Simulation summary

We ran harmonic transition-state theory on optB88-vdW//rev-vdW-DF2 on the reaction H2O* + O* → 2 OH* on Al-terminated θ-CuAl2(001) (remark: the same calculation in rev-vdW-DF2 missed its lab check on barriers) and found that its common logarithm of the rate constant of the forward reaction in s⁻¹ per site, at 200 °C and unit coverages is 12.2, its common logarithm of the rate constant of the forward reaction in s⁻¹ per site, at 300 °C and unit coverages is 12.3, its common logarithm of the rate constant of the forward reaction in s⁻¹ per site, at 400 °C and unit coverages is 12.3 and its lg(k_rev/s⁻¹) at 300 °C, site-normalised, unit coverages is 10.5.
We ran one-shot HSE06 on r2SCAN+rVV10 orbitals and geometries on a free-standing ZrO2 slab (parent phase: polar orthorhombic Pca21, orientation: (111), cation layers: 5) (polar axis c, at -3% biaxial strain, bare, faces named by its polarization as cut) (remark: not checked against measurements; the film left that phase as it relaxed, and what it became depends on the search; the k-mesh can miss a band edge) and found that its ionization potential (IP) on the positive-polarization side is 8.18 eV, its E_vac − E_VBM at the negative polar surface is 8.18 eV, its Eea (positively polarised face) is 2.60 eV, its depth of the conduction band minimum below the vacuum level of the negative polar face is 2.60 eV and its theoretical bandgap energy (counting any surface states) is 5.58 eV.
When an additional F atom in a-TaN (in one cell, at the most stable site, with nearby atoms Ta 2.11, Ta 2.12, Ta 2.49 Å away) is calculated with r2SCAN (remark: a learned potential made the glass), the Bader charge QB of fluorine is -0.80 e, the approx. partial volume V_F is 9.4 Å^3 and the greatest distance moved by a host atom (one of the nitrogen atoms) is 1.25 Å.
We ran RPBE//rev-vdW-DF2 on MoO2Cl2 adsorbed on CH3-precovered Mo(110) with 7.1 CH3 per nm² (1.12 nm² cell) (remark: the same calculation in rev-vdW-DF2 missed its lab check on clean surfaces; it may split as it lands) and found that its adsorption energy difference from the bare surface (positive if weaker) is 2.76 eV.
When the aqueous conversion of [Zn(C2H7O7P2)(H2O)4]⁺ (octahedral, singlet, ligand bound by 2 phosphoryl O, protonated at alcohol O and phosphoryl O ×3) to [Zn(C2H7O7P2)(H2O)5]⁺ (octahedral, singlet, ligand bound by 1 phosphoryl O, protonated at alcohol O and phosphoryl O ×3) (balanced by liquid water; ligand, in any protonation state: 1-hydroxyethane-1,1-diphosphonate) is calculated with ωB97M-V/SMD//B3LYP-D4 with no outer waters (remark: not checked against measurements), the standard-state Gibbs free energy change (25 °C) is 4.9 kJ mol⁻¹.
When ZnO:Si (P63mc, [Si] = 2.6×10²¹ cm⁻³, 6.25% of Zn sites) (periodic array of neutral dopants, at the undoped r2SCAN lattice, no spin-orbit coupling) is calculated with HSE06 on r2SCAN geometries (remark: not checked against measurements), the scattering potential of the dopant for conduction electrons (product of cell volume and r.m.s. matrix element, wave vector change 0.60 Å⁻¹, 1.05 eV from the band edge) is 86 eV Å³.
When gaseous Fe(guan)3 (guan: N,N'-diisopropyl-2-dimethylamidoguanidinato) is calculated with r2SCAN-D4//PBE0-D3(BJ) (remark: a ground state's spin is unsure), the energy of the doublet relative to the sextet is 35.2 kJ/mol and the energy of the quartet relative to the sextet is 56.9 kJ/mol.
We ran harmonic transition-state theory on RPBE//rev-vdW-DF2 on the reaction HCl* → Cl* + H* on Si-terminated CoSi2(111) precovered with 2.0 Co(Cp) per nm² (1.49 nm² cell) (remark: the barrier may be too low, as DFT didn't follow the whole path) and found that its log10(kf/s⁻¹) at 200 °C is 12.7, its log10(kf/s⁻¹) at 300 °C is 12.8, its log10(kf/s⁻¹) at 400 °C is 12.9 and its lg(k_rev/s⁻¹) at 300 °C, site-normalised, unit coverages is 5.8.
We ran TASK on H_i point defect near the interface of a-Hf0.5Zr0.5O2 on a-SiO2 (1.3 Å into the amorphous SiO2 from interface 1, bonded to 1 O at charge +1, bonded to 1 Si at charge -1) (remark: one site in one model; a metastable level in HSE06; the H stays a proton, with its electrons on the stack's own atoms; the same calculation in HSE06 missed its lab check) and found that its thermodynamic transition level ε(+1/0) relative to the valence band maximum of amorphous Hf0.5Zr0.5O2 is 4.98 eV.
We ran ωB97X-D3(BJ) on gaseous IrH(acac)(CH3)(CO) (acac: acetylacetonate) and found that its dipole moment is 3.68 D.
We ran r2SCAN+rVV10 on a free-standing HfO2 slab (parent phase: polar orthorhombic Pca21, orientation: (101), cation layers: 8) (polar axis c, with 1 NH3 taken up on each face per 36 Å² cell) (remark: not checked against measurements; it may have no barrier to the lower form; sensitive to the arrangement of H; only metastable; the k-mesh can miss a band edge) and found that its EA (bulk band edge, positive polar face) is 0.53 eV and its depth of the bulk conduction band minimum below the vacuum level of the negative polar face is 2.77 eV.
When an O vacancy in amorphous InGaZnO4 of low density (5.53 g/cm³) (168-atom sample no. 5, Fermi level at the conduction band minimum, against ½O2) is calculated with r2SCAN (remark: a learned potential made the glass; not checked against measurements; corrected for the glass's own relaxation), the E_f + Em (lowest formation energy, long-range migration barrier), q = +2 is 3.68 eV.
When C14 Os2Sc ((10-10) top surface, current along [-12-10], single crystal with fully diffuse surfaces) is calculated with r2SCAN + a Boltzmann size-effect model (remark: not checked against measurements; its bulk resistivity comes from a calculation that missed its lab check; the mean free path is too short for Boltzmann transport to be reliable), the film resistivity ρ at t = 5 nm, T = 295 K is 121 μΩ·cm, the film resistivity ρ at t = 10 nm, T = 295 K is 112 μΩ·cm and the film resistivity ρ at t = 20 nm, T = 295 K is 108 μΩ·cm.
When an O atom (of a hydroxyl; neighbours Ga at 1.99 Å (which has 4 O), In at 2.24 Å (6 O), In at 2.25 Å (6 O); H at 0.988 Å; 0.99 Å from the defect) at interstitial H (charge +1; as a hydroxyl; nearest metals In at 2.6 Å, Ga at 2.6 Å, In at 2.7 Å, Ga at 2.7 Å and Ga at 3.0 Å) in In-Ga-Zn oxide (amorphous, 2:2:1 metal atomic ratio) is calculated with r2SCAN (remark: not checked against measurements; a learned potential made the glass; without the cell's charged background, about 0.2 eV higher per unit of positive charge; with the core hole its sign may differ), the O 1s binding energy shift in the initial-state approximation, relative to the O mean in the pristine film is 1.67 eV and the O 1s binding energy shift without final-state effects, relative to the same atom in the absence of the defect is 1.90 eV.
When the recoil ejection of SiF from the surface of clean Si(100)-p(2×2) (buckled dimers) + 3.4 HF/nm² (kick along the outward normal to the group SiF as a whole, which has 3 Si-Si bonds to the surface and whose Si lies 1.51 Å below the highest atom, 1.18 nm² cell at 0 K, one trajectory after a recoil of 8.667 eV) is calculated with r2SCAN molecular dynamics, the magnetic moment enclosed by the atom-centred spheres of the SiF at a simulation time of 100.3 fs is 0.00 Bohr magnetons, the magnetic moment enclosed by the atom-centred spheres of the SiF at a simulation time of 127.3 fs is 0.21 Bohr magnetons and the magnetic moment enclosed by the atom-centred spheres of the SiF at a simulation time of 158.8 fs is 0.27 Bohr magnetons.
When the hcp Ru(0001) / CsCl-type IrAl(110) junction (listed from the bottom up, matched at 10:5 surface cells, strained by up to 2.4%, close-packed rows parallel) is calculated with PBEsol (remark: the same calculation in r2SCAN missed its lab check; an idealized interface), the work of adhesion between lower ruthenium and upper IrAl is 4.42 J m-2.